{"compound": "an O vacancy near the interface of amorphous HfO2 on amorphous InGa3Zn2O8", "system": "6.3 Å into the amorphous InGa3Zn2O8 from interface 1, total charge +1, reaction: H in the O vacancy → the vacancy + H on a nearby anion", "method": "HSE06 + transition-state theory with a kT/h prefactor", "remark": "one path at one site in one model; not checked against measurements", "base-10 logarithm of the zero-point-corrected forward rate in s⁻¹ at 125 °C": -0.5, "base-10 logarithm of the zero-point-corrected forward rate in s⁻¹ at 400 °C": 5.2}
{"compound": "near-interface N dangling bond with two Si back bonds for Si3N4 on polar-oriented GaN", "system": "2.4 Å into the amorphous Si3N4 from interface 2, the N face, (000-1), of GaN against Si3N4, total charge +1, reaction: N-H + H on an anion → bare N + H2", "method": "r2SCAN + transition-state theory with a kT/h prefactor", "remark": "one path at one site in one model; a lower spin state wasn't relaxed; not checked against measurements", "base-10 logarithm of the zero-point-corrected forward rate in s⁻¹ at 125 °C": -30.6, "base-10 logarithm of the zero-point-corrected forward rate in s⁻¹ at 400 °C": -12.6, "decadic logarithm of the ZPVE-corrected rate constant of the reverse reaction in s⁻¹ at 125 °C": -7.4, "decadic logarithm of the ZPVE-corrected rate constant of the reverse reaction in s⁻¹ at 400 °C": 1.1}
{"compound": "Ga DB (As_2O back-bonded) near Al2O3/In0.5Ga0.5As(001) with cation termination", "system": "0.5 Å into the In0.5Ga0.5As from interface 1, the upper cation-terminated (001) face of In0.5Ga0.5As against Al2O3, total charge 0, reaction: Ga• + H2 → Ga-H + H", "method": "HSE06 + transition-state theory with a kT/h prefactor", "remark": "one path at one site in one model; the released atom ends up bonded, not free; not checked against measurements", "base-10 logarithm of the zero-point-corrected forward rate in s⁻¹ at 125 °C": 2.0, "base-10 logarithm of the zero-point-corrected forward rate in s⁻¹ at 400 °C": 6.7}
{"compound": "oxygen vacancy near the Si4O5N2/Si(001) interface", "system": "0.3 Å into the amorphous Si4O5N2 from interface 1, total charge +1, reaction: Si-H-Si → Si-Si + H on a nearby anion", "method": "HSE06 + transition-state theory with a kT/h prefactor", "remark": "one path at one site in one model; an end point may not be fully relaxed; more than one step, with one saddle converged; the path dips below its start; not checked against measurements", "base-10 logarithm of the zero-point-corrected forward rate in s⁻¹ at 125 °C": -7.6, "base-10 logarithm of the zero-point-corrected forward rate in s⁻¹ at 400 °C": 1.0}
{"compound": "Si DB backed by three C atoms near the 4H-SiC(0001)/Al2O3 interface", "system": "0.8 Å into the 4H-SiC from interface 1, the Si face, (0001), of 4H-SiC against Al2O3, total charge 0, reaction: Si• + H2 → Si-H + H", "method": "r2SCAN+rVV10 + transition-state theory with a kT/h prefactor", "remark": "one path at one site in one model; the same calculation in HSE06 missed its lab check", "base-10 logarithm of the zero-point-corrected forward rate in s⁻¹ at 125 °C": 8.0, "base-10 logarithm of the zero-point-corrected forward rate in s⁻¹ at 400 °C": 10.2}
{"compound": "host Ga-O bond close to the interface of an amorphous Al2O3 film on amorphous In3GaZn2O8", "system": "0.4 Å into the amorphous Al2O3 from interface 1, total charge 0, reaction: Ga-O + H2 → Ga-H + H-O", "method": "r2SCAN + transition-state theory with a kT/h prefactor", "remark": "one path at one site in one model; not checked against measurements", "base-10 logarithm of the zero-point-corrected forward rate in s⁻¹ at 125 °C": -4.8, "base-10 logarithm of the zero-point-corrected forward rate in s⁻¹ at 400 °C": 2.7}
{"compound": "V_O defect in the interface region of a-HfO2 on a-InGaZnO4", "system": "0.8 Å into the amorphous InGaZnO4 from interface 1, total charge +2, reaction: H in the O vacancy + H on a nearby anion → the vacancy + H2", "method": "r2SCAN + transition-state theory with a kT/h prefactor", "remark": "one path at one site in one model; not checked against measurements", "base-10 logarithm of the zero-point-corrected forward rate in s⁻¹ at 125 °C": -3.2, "base-10 logarithm of the zero-point-corrected forward rate in s⁻¹ at 400 °C": 3.6, "decadic logarithm of the ZPVE-corrected rate constant of the reverse reaction in s⁻¹ at 125 °C": 7.2, "decadic logarithm of the ZPVE-corrected rate constant of the reverse reaction in s⁻¹ at 400 °C": 9.7}
{"compound": "a Si dangling bond (backed by two C and one N) near the interface of nitrided SiO2 on 4H-SiC(11-20)", "system": "0.6 Å into the 4H-SiC from interface 1, total charge 0, reaction: Si• + HF → Si-F + H", "method": "HSE06 + transition-state theory with a kT/h prefactor", "remark": "one path at one site in one model; not checked against measurements", "base-10 logarithm of the zero-point-corrected forward rate in s⁻¹ at 125 °C": 4.6, "base-10 logarithm of the zero-point-corrected forward rate in s⁻¹ at 400 °C": 8.2}
{"compound": "regular Si-Ge bond near the interface of SiO2 on Ge(001)", "system": "0.2 Å into the amorphous SiO2 from interface 2, total charge 0, reaction: Si-Ge + H2 → Si-H + H-Ge", "method": "r2SCAN + transition-state theory with a kT/h prefactor", "remark": "one path at one site in one model; the reactants have a lower arrangement; not checked against measurements", "base-10 logarithm of the zero-point-corrected forward rate in s⁻¹ at 125 °C": -13.2, "base-10 logarithm of the zero-point-corrected forward rate in s⁻¹ at 400 °C": -2.3}
{"compound": "a Si dangling bond (backed by three O) near the interface of SiO2 on Si0.5Ge0.5(001) strained to Si", "system": "3.6 Å into the amorphous SiO2 from interface 2, total charge 0, reaction: Si• + HF → Si-F + H", "method": "HISS + transition-state theory with a kT/h prefactor", "remark": "one path at one site in one model; the released atom ends up bonded, not free; not checked against measurements", "base-10 logarithm of the zero-point-corrected forward rate in s⁻¹ at 125 °C": -0.1, "base-10 logarithm of the zero-point-corrected forward rate in s⁻¹ at 400 °C": 5.5}
{"compound": "a Si dangling bond (backed by two Si and one O) near the interface of SiO2 on Si0.75Ge0.25(001) strained to Si", "system": "0.7 Å into the Si0.75Ge0.25 from interface 2, total charge 0, reaction: Si-H + H′2 → Si-H′ + HH′", "method": "HISS + transition-state theory with a kT/h prefactor", "remark": "one path at one site in one model; the same calculation in HSE06 missed its lab check", "base-10 logarithm of the zero-point-corrected forward rate in s⁻¹ at 125 °C": -7.2, "base-10 logarithm of the zero-point-corrected forward rate in s⁻¹ at 400 °C": 1.3}
{"compound": "SiO2/Si(001) interface (model 2)", "system": "Si dangling bond (backed by three Si, a centre of the Pb family) near the interface, 1.1 Å into the Si from interface 1, total charge 0, reaction: Si• + H2 → Si-H + H", "method": "HSE06 + transition-state theory with a kT/h prefactor", "remark": "one path at one site in one model; the released atom ends up bonded, not free; this method missed its lab check", "base-10 logarithm of the zero-point-corrected forward rate in s⁻¹ at 125 °C": 2.7, "base-10 logarithm of the zero-point-corrected forward rate in s⁻¹ at 400 °C": 7.1}